crystal & system & theory & remark & result \\
\hline
gaseous BCl(NEtMe) & name: chloro(ethylmethylamido)boron & PBE0-D3(BJ)//ωB97X-D3(BJ) & not checked against measurements & vertical ionization energy 7.86 eV; adiabatic ionization energy 6.33 eV; vertical electron affinity -0.04 eV; adiabatic electron affinity 0.38 eV; anion vertical detachment energy 0.99 eV \\
gaseous GeH2FCl & name: chlorofluorogermane & r2SCAN-D4//ωB97X-D3(BJ) & this method's mean absolute error is over its lab check's limit & vertical ionization energy 11.41 eV \\
gaseous ReI3 & name: rhenium triiodide & r2SCAN-D4//ωB97X-D3(BJ) & not checked against measurements & vertical ionization energy 7.71 eV; adiabatic ionization energy 7.44 eV; adiabatic electron affinity 2.67 eV \\
gaseous AlCl2Br & name: bromodichloroaluminium & ωB97M-V//ωB97X-D3(BJ) & - & vertical ionization energy 11.29 eV; adiabatic ionization energy 10.85 eV \\